First-principles data

solid molybdenum formation via MoCl₅(g) + 5/2 CH₃CH₂OH(g) → Mo(s) + 5/2 CH₃CHO(g) + 5 HCl(g) by ωB97M-V with measured sublimation enthalpies (remark: this method missed its lab check) → ΔHr at 298 K 0.76 eV
glassy InGaZnO₄, Ga atom (bonded to 4 O; to 5 O without the defect; 2.31 Å from the defect) at interstitial H (charge -1; as a hydroxyl; nearest metals Ga at 2.3 Å, Ga at 2.5 Å, Zn at 2.8 Å, In at 2.9 Å and In at 3.0 Å) by r2SCAN (remark: not checked against measurements; a learned potential made the glass; it may ionize in a larger cell; metals trap two of the electrons, and in HSE06 such forms are almost never as stable as charge +1; includes a lasting rearrangement of the glass; without the cell's charged background, about 0.2 eV higher per unit of positive charge; with the core hole its sign may differ) → initial-state ΔBE(Ga 1s) vs. the Ga mean in the defect-free film 0.09 eV, initial-state Ga 1s core-level shift (CLS) from the same atom's binding energy in the pristine structure 0.04 eV
gas-phase oxidative addition WCp2 + CH3OH → WH(CH3O)Cp2 by ωB97X-D3(BJ) → net charge on the W atom in reactant 1 by Hirshfeld partitioning 0.20 e, reacting O-H bond distance in reactant 2 0.96 Å, MBO(O–H) for the reacting bond in the second reactant 0.98, Hirshfeld (stockholder) charge of oxygen in the second reactant -0.26 e
otherwise clean Si(001)-2×1, with one C atom just under the site, reaction GeH3* → GeH2* + H* (decomposition of an adsorbed fragment; the group's H moves to a surface Si atom that is three or more bonds from its site, and its Ge atom bonds to a surface Si atom that is two bonds from its site) at the two atoms of one dimer (Si-GeH3 and Si-H), 2.36 nm² cell by r2SCAN+rVV10 (remark: other bonds change too) → ZPE correction to Ea -0.08 eV, ZPE contribution to the reaction energy ΔE 0.03 eV